TASK run on an O vacancy with 2 Al in place of 2 Hf beside it near the interface of amorphous HfO2 on amorphous In2O3, 1.0 Å into the amorphous HfO2 from interface 1 (remark: one site in one model; a metastable level in HSE06; involves a charge at which the stack's own anions bond to each other; the same calculation in HSE06 missed its lab check) finished: (+2/+1) charge transition level above the a-In₂O₃ VBM = 0.49 eV